formula	system	method	remark	result
reaction Al(iPr-amd)(C2H5)* → Al(iPr-amd)* + C2H5* on Al/Ni-terminated NiAl(110)	iPr-amd: N,N'-diisopropylacetamidinate	rev-vdW-DF2	-	length of the breaking Al-C bond in the transition state 3.05 Å; transition-state imaginary-mode wavenumber with immobile slab atoms, sign dropped 38 cm^-1; q_ads(TS), net Bader charge 0.13 e; ΔZPE‡ (forward) -0.05 eV
the reaction AlH(CH3)* → AlH* + CH3* on Al/Ir-terminated IrAl(110)	-	rev-vdW-DF2	the barrier may be far too high, as the path may not begin at the reactant's lowest pose; an earlier saddle may be higher	length of the breaking Al-C bond in the transition state 3.54 Å; transition-state imaginary-mode wavenumber with immobile slab atoms, sign dropped 178 cm^-1; q_ads(TS), net Bader charge 0.82 e; ΔZPE‡ (forward) -0.05 eV
reaction AlCpI2* → AlI2* + (Cp)* on Al-terminated Al3Ti(110)	-	rev-vdW-DF2	-	length of the breaking Al-C bond in the transition state 2.44 Å; transition-state imaginary-mode wavenumber with immobile slab atoms, sign dropped 29 cm^-1; q_ads(TS), net Bader charge -1.29 e; ΔZPE‡ (forward) -0.03 eV
cleavage of the bond between Al and one CH₃CH(CH₂)CH₃ ligand in Al(CH₃CH(CH₂)CH₃)2(Me-amd)* yielding Al(CH₃CH(CH₂)CH₃)(Me-amd)* and CH₃CH(CH₂)CH₃* on the Al/Rh termination of RhAl(110)	Me-amd: N,N'-dimethylacetamidinate	rev-vdW-DF2	-	length of the breaking Al-C bond in the transition state 2.90 Å; transition-state imaginary-mode wavenumber with immobile slab atoms, sign dropped 91 cm^-1; q_ads(TS), net Bader charge -0.18 e; ΔZPE‡ (forward) -0.02 eV
fragmentation of adsorbed Al(CH₃)₂ into Al(CH₃) and CH₃ adspecies on Al-terminated RuAl(100)	-	rev-vdW-DF2	-	length of the breaking Al-C bond in the transition state 3.56 Å; transition-state imaginary-mode wavenumber with immobile slab atoms, sign dropped 32 cm^-1; q_ads(TS), net Bader charge -1.17 e; ΔZPE‡ (forward) -0.03 eV
Al(CH₃)₃I* + TiI₃* ⟶ Al(CH₃)₂I* + Ti(CH₃)I₃* step at the Al-terminated γ-TiAl (110) slab	-	rev-vdW-DF2	the saddle is only one stage's, and another may be higher; DFT didn't follow the whole path; a reactant or product has no intact minimum	length of the breaking Al-C bond in the transition state 2.11 Å; transition-state C–Ti distance for the bond being formed 3.03 Å; transition-state imaginary-mode wavenumber with immobile slab atoms, sign dropped 74 cm^-1; q_ads(TS), net Bader charge -1.56 e; ΔZPE‡ (forward) -0.02 eV
reaction AlCpI* → AlI* + (Cp)* on Al-terminated θ-CuAl2(001)	-	rev-vdW-DF2	-	length of the breaking Al-C bond in the transition state 3.01 Å; transition-state imaginary-mode wavenumber with immobile slab atoms, sign dropped 17 cm^-1; q_ads(TS), net Bader charge -1.90 e; ΔZPE‡ (forward) -0.06 eV
Al(C₂H₅)Cl₂* → AlCl₂* + C₂H₅* on Al/Co-terminated CoAl(110)	-	rev-vdW-DF2	-	length of the breaking Al-C bond in the transition state 2.43 Å; transition-state imaginary-mode wavenumber with immobile slab atoms, sign dropped 175 cm^-1; q_ads(TS), net Bader charge -0.22 e; ΔZPE‡ (forward) -0.07 eV